| Crystal | System | Functional | Remark | Result |
|---|---|---|---|---|
| amorphous form of InGaZnO₄ | interstitial H (charge 0; as H on metal; nearest metals Zn at 1.8 Å, Zn at 2.3 Å, In at 3.2 Å, Ga at 3.2 Å and In at 3.3 Å) | HSE06 on r2SCAN geometries | not checked against measurements; a learned potential made the glass; the structure isn't a minimum in HSE06; this form is never the stable one in HSE06 | standard deviation σ of the entire In, Ga and H hyperfine pattern in ESR 20.1 mT; root-mean-square width of the entire electron spin resonance spectrum arising from indium, gallium and hydrogen hyperfine interactions (neglecting the nucleus that broadens it most) 3.4 mT; spin PR (fraction of the ~170-atom supercell) 0.025 |
| amorphous SiO2 with 4.1 OH per nm² | band of the bend of OH bonded to Si (mixed with the Si-O stretch of OH bonded to Si; motion of the slab's own bonds; the lower in wavenumber of 2 such; one mode per cell) at the reacting site before the step O-H* + SiHCl3 → O-SiHCl2* + HCl, 1.5 nm² cell | rev-vdW-DF2 | such values missed their lab check in r2SCAN+rVV10; one small patch, and a learned potential made the glass; less sure, as it couples to atoms that were held | harm. freq. 817 cm^-1 |